## Sr7Ga4Al6Ge36 (P23)
r2SCAN results
density ρ: 4.95 g/cm3
energy relative to competing phases: 62 meV atom⁻¹
E_coh per atom: 3.72 eV per atom
Fermi-level density of states: 0.17 per eV per atom

## ErCl₃ (C2/m)
r2SCAN results
remark: 4f moments left out
total magnetic moment per atom: 0.00 μB per atom

## CuMg₄Y (Cmmm), (1 0 0) facet
r2SCAN results
surface energy γ: 0.99 J m-2

## Ti2PoO6 (C2/c)
HSE06 results
calculated E_g: 3.05 eV

## Bi₃LuSr₃ (P2₁3)
r2SCAN+rVV10 results
formation energy: -1.06 eV per atom

## GaCuSi₂P₄ (I4̄), (1 0 0) facet
r2SCAN results
surface energy γ: 1.22 J m-2

## In₂AsP (P4̄m2)
r2SCAN+rVV10 results
G: 31 GPa
modulus of elasticity: 80 GPa

## NiZn₂O₄ (P4₁22)
r2SCAN+U results
average volume per atom: 10.0 Å^3/atom